Calculated properties

clean copper (111) surface, full inhibitor layer of p-toluidine (bound by toluidine → C7H8N* + ½ H2), 1.48 nm² cell, 4.0 molecules per nm² by optB88-vdW//r²SCAN+rVV10 (remark: r2SCAN+rVV10 missed its lab check on layers' densities and losses) -> mean reaction energy per molecule -0.44 eV, reaction energy of putting back the most weakly held molecule -0.74 eV
clean tungsten (110) surface, full inhibitor layer of hexanethiol (bound by HexSH → C6H13S* + ½ H2), 1.48 nm² cell, 6.1 molecules per nm² by RPBE//r²SCAN+rVV10 (remark: r2SCAN+rVV10 missed its lab check on layers' densities and losses) -> mean reaction energy per molecule -0.88 eV, reaction energy of putting back the most weakly held molecule 0.48 eV
amorphous Al₂O₃ with 7.2×10¹⁴ OH/cm², full inhibitor layer of butanal (bound by butanal → C4H8O*), 1.11 nm² cell, 4.5 molecules per nm² by HSE06-D3(BJ)//r²SCAN+rVV10 (remark: r2SCAN+rVV10 missed its lab check on layers' densities and losses; one patch of a glass that a learned potential made; the slab has a lower form; this layer may not form) -> mean reaction energy per molecule -0.82 eV, reaction energy of putting back the most weakly held molecule -1.16 eV
amorphous SiO2 with 4.1 OH per nm², full inhibitor layer of butyltrihydroxysilane (bound by Si(nBu)(OH)3 + H* → SiC4H11O2* + H2O), 1.45 nm² cell, 2.8 molecules per nm² by r²SCAN+rVV10 (remark: this method missed its lab check on layers' densities and losses; one patch of a glass that a learned potential made; the slab has a lower form) -> mean reaction energy per molecule -0.83 eV, reaction energy of putting back the most weakly held molecule -0.93 eV